At the r²SCAN+rVV10 level, (Y, Gd)-codoped HfO2 in the antipolar Pbca structure (3.12% and 3.12% cation substitution, respectively, with compensating vacancies at 1.56% of O sites) (stress-free, Hf30YGdO63 SQS supercell, one configuration) shows an O effective coordination number of 3.4 and a mean bond length around O of 2.135 Å. At the PBEsol on HSE06 geometries level, the model's 20 Si atoms bonded to two Ge and two Si in the Si in a stack of pseudomorphic Ge on Si(001) (remark: atoms' shifts narrowly missed their lab check; one small model of the interface; the frozen core made Si's shifts 12% too large in test molecules) shows a site-averaged Si 2p XPS binding energy shift from the mean peak position inside the Si (initial-state approximation) of 0.09 eV, a minimum initial-state Si 2p core-level shift relative to the mean line inside the Si of 0.09 eV and a maximum initial-state Si 2p core-level shift relative to the mean line inside the Si of 0.09 eV. According to HSE06 on r²SCAN geometries, an In atom (bonded to 6 O; 3.45 Å from the defect) at interstitial H (charge -1; as a hydroxyl; nearest metals Zn at 2.3 Å, Zn at 2.5 Å, In at 2.6 Å, In at 2.6 Å and In at 2.9 Å) in amorphous In-Ga-Zn oxide (In:Ga:Zn = 3:1:2) (remark: such values missed their lab check, which had only other elements; a learned potential made the glass; it may ionize in a larger cell; metals trap two of the electrons, and in HSE06 such forms are almost never as stable as charge +1) has a nuclear quadrupole interaction constant C_Q(¹¹⁵In) of -200 MHz. According to transition-state theory on rev-vdW-DF2//r²SCAN+rVV10, the reaction O-H* + Ru(tmm)(CO)3 → O-Ru(CO)3(tmm·H)* (Ru(tmm)(CO)3 = tricarbonyl(trimethylenemethane)ruthenium) at a full inhibitor layer of (dimethylamino)trimethylsilane (bound by SiMe3(NMe2) + H* → SiC3H9* + C2H7N; 2.7 per nm²) on W native oxide, modeled as a-WO3 with 4.1 OH/nm² (1.46 nm² supercell, gas pressure 10 Pa) (remark: not checked against measurements; a higher saddle may lie on the way; one patch of a glass that a learned potential made; the product can fall back, so it assumes a further step that takes 1 s; with estimated vibrations) has a log₁₀ of the net reaction rate per surface site (s⁻¹) at 150 °C, side reactions ignored of -44.9, a log₁₀ of the net reaction rate per surface site (s⁻¹) at 250 °C, side reactions ignored of -39.0 and a log₁₀ of the net reaction rate per surface site (s⁻¹) at 350 °C, side reactions ignored of -35.0.